DFT results

r2SCAN+rVV10 run on K6BaCl8 (space group Fm-3m) finished: Bader partial charge averaged over K sites = 0.86 e, Bader partial charge averaged over Ba sites = 1.56 e, Bader partial charge averaged over Cl sites = -0.84 e
r2SCAN run on Ba2PdCu3 (space group Fmmm) finished: density of states at the Fermi energy = 0.39 per eV per atom
HSE06 run on RaAl2As2O7 (space group R32) finished: calculated direct gap Eg^dir = 5.78 eV, calculated band gap with SOC = 5.73 eV, calculated direct band gap with SOC = 5.77 eV
r2SCAN+U+rVV10 run on Cs2PbMnCl6 (space group Fm-3m) finished: net spin moment = 0.00 Bohr magnetons per atom
r2SCAN run on NiPt3Al4 (space group R3) finished: Re εr at 633 nm wavelength = 1.7, ε″(633 nm) = 17
r2SCAN run on YAu6In (space group C2/m) finished: shear modulus of elasticity = 18.3 GPa, E-modulus = 52.1 GPa, Poisson's ratio = 0.43, mass per unit volume = 15.1 g cm⁻³, bulk modulus B = 115 GPa, universal anisotropy = 1.6
r2SCAN run on La2MgRuO6 (space group R-3) finished: number of electrons in occupied 5d states per La atom = 1.2, occupied La 5d band center relative to the valence band maximum = -4.40 eV, number of electrons in occupied 4f states per La atom = 0.2, occupied La 4f band center relative to the valence band maximum = -3.46 eV, number of electrons in occupied 4d states per Ru atom = 5.8, occupied Ru 4d band center relative to the valence band maximum = -4.01 eV
r2SCAN+rVV10 run on Cs2Se (space group Pnma) finished: Bader volume averaged over Cs sites = 39.9 Å^3, Bader volume averaged over Se sites = 48.5 Å^3